Computed values

1. wurtzite silicon carbide, uniaxial strain ε = -0.5% along [0001]: GW (G0W0 from PBE) theoretical VBM–CBM gap 3.1 eV [experiment: unstrained SiC (2H, P63mc): band gap 3.2 eV]
2. scandium aluminum nitride Sc5Al3N8 (R-3m, rhombohedral): DFT-LDA theoretical VBM–CBM gap 0.3 eV
3. breithauptite (nickel antimonide) (P63/mmc, hexagonal), under biaxial strain of +1.5% in the (0001) plane, other dimensions fixed: DFT (PBE) theoretical VBM–CBM gap 0.0 eV
4. tau-manganese aluminum: r2SCAN meta-GGA theoretical VBM–CBM gap 0.0 eV
5. SnGe3SSe3 (Pm), +1.2% uniaxial strain along [010]: HSE06@PBE theoretical VBM–CBM gap 1.2 eV
6. anatase-type tin dioxide (I41/amd, tetragonal): HSEsol theoretical VBM–CBM gap 3.2 eV [experiment: SnO2 (tetragonal): band gap 3.6 eV (bulk value)]
7. Ge2SiN4 (Cc), at 4 GPa: HSE06@PBE theoretical VBM–CBM gap 4.3 eV
8. Ag-Pd-Au-Sn compound AgPd6AuSn4 (P-3m1, trigonal), pressurized to 6 GPa: DFT (PBE) theoretical VBM–CBM gap 0.0 eV
9. tin cadmium sulfide SnCdS2 (R-3m, rhombohedral): WC theoretical VBM–CBM gap 0.1 eV
10. Sn2Ge2SSe3 (Pm, monoclinic), uniaxial strain ε = -2.4% along [100]: PBEsol0 theoretical VBM–CBM gap 1.6 eV
11. Ti-Hg compound Ti3Hg (Pm-3m, cubic): RPBE theoretical VBM–CBM gap 0.0 eV
12. Pd-Ni-Au-In compound Pd2Ni2AuIn5 (Pm, monoclinic), +2% equibiaxial strain in (001): DFT (PBEsol) theoretical VBM–CBM gap 0.0 eV
13. Nb2CN (R-3m, rhombohedral), -0.75% equibiaxial strain in (10-10): DFT (PBEsol) theoretical VBM–CBM gap 0.0 eV
14. aluminum indium gallium oxide AlInGa2O6 (P-3m1, trigonal), +1% equibiaxial strain in (0001): GW (G0W0 from PBE) theoretical VBM–CBM gap 3.7 eV
15. tantalum aluminum carbide Ta5Al2C3 (R-3m, rhombohedral), under biaxial strain of +2% in the (0001) plane, other dimensions fixed: r2SCAN meta-GGA theoretical VBM–CBM gap 0.0 eV
16. As2Sb2SeTe5 (Pm, monoclinic), -0.5% equibiaxial strain in (001): GW (G0W0 from PBE) (remark: doubtful: the k-points may have missed a band edge, or a crossing of bands) theoretical VBM–CBM gap 0.3 eV